{"compound": "isolated neutral Sc–Au atom pair", "system": "lowest electronic state found, classical scattering, repulsive part of the potential, vs. center-of-mass energy", "method": "scalar-relativistic r2SCAN", "remark": "not checked against measurements", "cross section for momentum transfer at an energy of 100 eV [Å²]": 4.33, "cross section for momentum transfer at an energy of 300 eV [Å²]": 2.76, "cross section for momentum transfer at an energy of 1000 eV [Å²]": 1.56, "cross section for momentum transfer at an energy of 3000 eV [Å²]": 0.828}
{"compound": "an isolated pair of neutral S and Pt atoms", "system": "lowest electronic state found, classical scattering by the repulsive part of the potential, by centre-of-mass energy", "method": "scalar-relativistic Hartree-Fock", "remark": "not checked against measurements", "cross section for momentum transfer at an energy of 100 eV [Å²]": 4.02, "cross section for momentum transfer at an energy of 300 eV [Å²]": 2.58, "cross section for momentum transfer at an energy of 1000 eV [Å²]": 1.39, "cross section for momentum transfer at an energy of 3000 eV [Å²]": 0.713}
{"compound": "isolated neutral N–Tl atom pair", "system": "lowest electronic state found, classical scattering, repulsive part of the potential, vs. center-of-mass energy", "method": "scalar-relativistic MP2", "remark": "not checked against measurements", "cross section for momentum transfer at an energy of 100 eV [Å²]": 3.05, "cross section for momentum transfer at an energy of 300 eV [Å²]": 1.84, "cross section for momentum transfer at an energy of 1000 eV [Å²]": 0.942, "cross section for momentum transfer at an energy of 3000 eV [Å²]": 0.447}
{"compound": "isolated neutral Y–Rh atom pair", "system": "lowest electronic state found, classical scattering, repulsive part of the potential, vs. center-of-mass energy", "method": "scalar-relativistic PBE0", "remark": "not checked against measurements", "cross section for momentum transfer at an energy of 100 eV [Å²]": 4.44, "cross section for momentum transfer at an energy of 300 eV [Å²]": 2.99, "cross section for momentum transfer at an energy of 1000 eV [Å²]": 1.74, "cross section for momentum transfer at an energy of 3000 eV [Å²]": 0.914}
{"compound": "isolated neutral Pd–Cs atom pair", "system": "lowest electronic state found, classical scattering, repulsive part of the potential, vs. center-of-mass energy", "method": "scalar-relativistic Hartree-Fock", "remark": "not checked against measurements", "cross section for momentum transfer at an energy of 100 eV [Å²]": 5.39, "cross section for momentum transfer at an energy of 300 eV [Å²]": 3.58, "cross section for momentum transfer at an energy of 1000 eV [Å²]": 2.05, "cross section for momentum transfer at an energy of 3000 eV [Å²]": 1.10}
{"compound": "isolated neutral Fe–Rb atom pair", "system": "lowest electronic state found, classical scattering, repulsive part of the potential, vs. center-of-mass energy", "method": "scalar-relativistic r2SCAN", "remark": "not checked against measurements", "cross section for momentum transfer at an energy of 100 eV [Å²]": 3.79, "cross section for momentum transfer at an energy of 300 eV [Å²]": 2.38, "cross section for momentum transfer at an energy of 1000 eV [Å²]": 1.31, "cross section for momentum transfer at an energy of 3000 eV [Å²]": 0.663}
{"compound": "isolated neutral H–Mn atom pair", "system": "lowest electronic state found, classical scattering, repulsive part of the potential, vs. center-of-mass energy", "method": "scalar-relativistic r2SCAN", "remark": "not checked against measurements", "cross section for momentum transfer at an energy of 100 eV [Å²]": 0.766, "cross section for momentum transfer at an energy of 300 eV [Å²]": 0.353, "cross section for momentum transfer at an energy of 1000 eV [Å²]": 0.119, "cross section for momentum transfer at an energy of 3000 eV [Å²]": 0.0335}
{"compound": "isolated neutral Mo–Rh atom pair", "system": "lowest electronic state found, classical scattering, repulsive part of the potential, vs. center-of-mass energy", "method": "scalar-relativistic r2SCAN", "remark": "not checked against measurements", "cross section for momentum transfer at an energy of 100 eV [Å²]": 4.45, "cross section for momentum transfer at an energy of 300 eV [Å²]": 3.00, "cross section for momentum transfer at an energy of 1000 eV [Å²]": 1.78, "cross section for momentum transfer at an energy of 3000 eV [Å²]": 0.956}